HAlO2 (Pmn21) by PBE+D3(BJ) => lowest optical phonon at the zone centre (negative if imaginary) 277.2 cm⁻¹, mean electronic relative permittivity 3.188, long-wavelength refractive index (mean over directions) 1.786 [expt.: HAlO2 (boehmite, Cmcm): refractive index = 1.624 (at 589 nm, single value)]
CsKH$_6$GeO$_6$ (R3) by SevenNet-0 (machine-learned potential) => elastic constant C44 10.32 GPa, Poisson's ratio (Hill average) 0.384, longitudinal speed of sound in a polycrystal 3.109 km/s, transverse speed of sound in a polycrystal 1.351 km/s, elastic Debye temperature 201.4 K
SrCaRh$_3$O$_8$ (R3m) by r2SCAN (remark: doubtful: it includes the strain energy of another functional's geometry) => formation energy -1.63 eV per atom
SiO$_2$ (C2/c) by PBE0@PBE => calculated band gap 8.29 eV [expt.: SiO2 (amorphous): band gap = 8.9 eV (approximate)]
Bi$_8$Se$_3$Te (P3m1) by GFN1-xTB (tight binding) (remark: doubtful: it relaxed to a cell whose proportions differ from the given one's by over 8%) => elastic constant C11 75.19 GPa, elastic constant C12 97.92 GPa, elastic constant C13 80.78 GPa, elastic constant C33 97.68 GPa, elastic constant C44 -120.5 GPa
NaSr$_2$SiI (P4mm), -1% uniaxial deformation along [001] by r2SCAN => calculated smallest direct gap 0.169 eV
ScAlN2 (I41/amd) by PET-OMAD-S (machine-learned potential) => volume 9.9 Å³ per atom
TaWC$_2$ (C2/m) by PBEsol => formation energy -0.24 eV per atom
InSc3O6 (Pm), at 2 GPa by PET-OMAD-S+D3(BJ) (machine-learned potential) => volume 12.0 Å³ per atom
CdZnV$_2$S$_7$ (C2) by PBEsol => mean electron effective mass 1.29 electron masses
LiCaAlF$_6$ (P$\bar{3}$1c), under biaxial strain of +2% in the (0001) plane by PW91 => calculated band gap 7.57 eV [expt.: unstrained LiCaAlF6 (P-31c): optical gap = 10.7 eV (optical absorption edge)]
W2SnGeO8 (Cmm2) by TPSS (remark: doubtful: it includes the strain energy of another functional's geometry) => formation energy -1.71 eV per atom
SiSn (R$\bar{3}$m), under biaxial strain of +2% in the (11$\bar{2}$0) plane, other dimensions fixed by PBE => lowest optical phonon at the zone centre (negative if imaginary) 55.43 cm⁻¹
GeSiN$_2$O (Cc) by PBE+rVV10L => calculated band gap 3.82 eV
Cd4SnSiO8 (F-43m) by LAK => calculated smallest direct gap 1.161 eV
Hf$_2$ZrTiO$_8$ (P$\bar{4}$2m), under biaxial strain of +2.4% in the (001) plane by r2SCAN (remark: doubtful) => mean electron effective mass 2.84 electron masses
LiFeP$_2$O$_7$ (P2$_1$), ferromagnetically ordered by PBE (remark: doubtful) => net magnetic moment 0.45 μB per atom
SnO$_2$ (P6$_4$22) by HSE06@PBE => calculated band gap 3.66 eV [expt.: SnO2 (phase not stated): band gap = 3.6 eV (macroscopic bulk)]
ScIn$_2$AlO$_6$ (R3), under biaxial strain of +2.4% in the (0001) plane by PBEsol => lattice constant a 5.402 Å, lattice constant c 13.76 Å, density 5.694 g/cm³, mean distance to the nearest neighbour 2.014 Å, shortest distance from In to its first shell of neighbours 2.123 Å, longest distance from In to its first shell of neighbours 2.297 Å
Ru$_2$NiAl$_3$ (Cmmm), under biaxial strain of +1.5% in the (001) plane, other dimensions fixed by SevenNet-l3i5 (machine-learned potential) => energy relative to the unstrained cell 8.280 meV/atom, mean in-plane stress, positive in tension 6.434 GPa
cubic perovskite LiBaH$_3$ by LDA => volume 11.9 Å³ per atom
CoB (Pnma), under an applied pressure of 10 GPa by PBE (remark: doubtful) => density of states within about 0.2 eV of the Fermi level 0.174 states/eV per atom
InGaAlN$_3$ (Cm), +2.4% uniaxial deformation along [100] by PBE => volume 12.8 Å³ per atom
YTaO$_4$ (P$\bar{4}$m2) by r2SCAN => lowest optical phonon at the zone centre (negative if imaginary) -180.1 cm⁻¹
NaY$_2$FeO$_6$ (R$\bar{3}$), -1.5% uniaxial deformation along [0001] by PBEsol => hole mass (harmonic mean over directions) 0.858 m_e, largest spin moment on one atom 2.366 μB, energy relative to the unstrained cell 1.352 meV/atom, uniaxial stress, positive in tension -2.138 GPa
SrFe$_2$P$_4$O$_{14}$ (P$\bar{1}$), under biaxial strain of +1.5% in the (001) plane by PBEsol (remark: not the ground state) => net magnetic moment 0.48 μB per atom
TaNb2VC2 (Cm) by r2SCAN (remark: doubtful: it includes the strain energy of another functional's geometry) => formation energy -0.60 eV per atom
NbO2 (I41/amd), -1% biaxial strain in the (110) plane by PBEsol => density of states within about 0.2 eV of the Fermi level 0.240 states/eV per atom, energy relative to the unstrained cell 2.248 meV/atom, mean in-plane stress, positive in tension -2.800 GPa
Hf$_2$ZrNbO$_8$ (Pmm2), under biaxial strain of +2% in the (001) plane by PBEsol => longest distance from O to its first shell of neighbours 2.614 Å, strain normal to the (001) plane -0.820 %
PdAu (I4/mmm) by PBEsol (remark: doubtful: it includes the strain energy of another functional's geometry) => formation energy -0.05 eV per atom
Sb$_2$B$_3$N$_5$ (R3m), +2% [0001] uniaxial strain, lateral dimensions fixed by PBEsol => mean distance to the nearest neighbour 1.727 Å, shortest distance from B to its first shell of neighbours 1.507 Å, longest distance from B to its first shell of neighbours 1.716 Å
Sc$_2$InGaSe$_6$ (P$\bar{3}$m1) by r2SCAN => volume 26.1 Å³ per atom